Calculated properties

crystal	space group	system	method	remark	result
Pt7Ni2	P-31m	+2.4% biaxial strain in the (11-20) plane, other dimensions held	r2SCAN	-	electronic DOS in a window of about ±0.2 eV centered on the Fermi energy 0.877 states/eV per atom; spin polarization near the Fermi level -24.67 %; maximum atom-resolved spin moment 1.270 Bohr magnetons; E_strain 26.43 meV atom⁻¹; average in-plane stress (σxx + σyy)/2 (tensile > 0) 11.25 GPa
GaSb3Se4Te2	R3m	biaxially strained by -0.8% in the (0001) plane	rVV10	-	electronic DOS in a window of about ±0.2 eV centered on the Fermi energy 0.122 states/eV per atom; E_strain 0.859 meV atom⁻¹; average in-plane stress (σxx + σyy)/2 (tensile > 0) -0.587 GPa
AuGe2SiP4	Fmm2	-	r2SCAN	doubtful: the cell's symmetry or starting geometry may have kept it from a lower structure	electronic DOS in a window of about ±0.2 eV centered on the Fermi energy 0.309 states/eV per atom
AgAl5	P2/m	-	MS-PBEl	-	electronic DOS in a window of about ±0.2 eV centered on the Fermi energy 0.358 states/eV per atom
Sc3HfAl2C2	P3m1	on the lattice of Sc3HfSn2C2	LDA	-	electronic DOS in a window of about ±0.2 eV centered on the Fermi energy 0.667 states/eV per atom
Ti3In	I4/mmm	-	PBEsol	-	electronic DOS in a window of about ±0.2 eV centered on the Fermi energy 0.955 states/eV per atom; Fermi-surface average of vF 2.397 10⁵ m/s; ħω_p (directional average) 3.214 eV; free-carrier plasma energy in the ab plane 3.708 eV; c-axis Drude plasma frequency 1.867 eV; bulk resistivity × MFP, directional mean 14.56 10⁻¹⁶ Ω m²
Pt2Cu	I4/mmm	-	HISS	-	electronic DOS in a window of about ±0.2 eV centered on the Fermi energy 0.585 states/eV per atom; Fermi-surface average of vF 6.408 10⁵ m/s
SrLaAg2Sb2	P-3m1	constrained to the SrLaPd2Sb2 lattice	PBEsol	-	electronic DOS in a window of about ±0.2 eV centered on the Fermi energy 0.370 states/eV per atom